At the r2SCAN+rVV10 level, Nd3(OH)9·4H2O (space group Pm, no. 6) shows a formation energy from the elements of -1.69 eV atom⁻¹.
At the r²SCAN level, Co4Cu3NaO12 (space group Im-3, no. 204) shows a lowest Drude plasma frequency in any crystal direction of 1.60 eV, a maximum plasma frequency over all directions of 1.60 eV, a r.m.s. velocity on the Fermi surface of 1.24 10⁵ m/s, a ρ0λ of 26.8 10⁻¹⁶ Ω m², a ρλ along the best axis of 26.8 10⁻¹⁶ Ω m² and a resistivity scaling figure of merit ρ0 × λ (worst axis) of 26.8 10⁻¹⁶ Ω m².
At the r²SCAN level, CuScMo2O8 (space group C2/m) shows a ρ_calc of 2.51 g/cm3, an energy relative to competing phases of 48 meV atom⁻¹ and a cohesive energy of 5.73 eV atom⁻¹.
At the r2SCAN+rVV10 level, AuGe4K3 (space group Pmmn, no. 59) shows a formation energy from the elements of -0.30 eV atom⁻¹.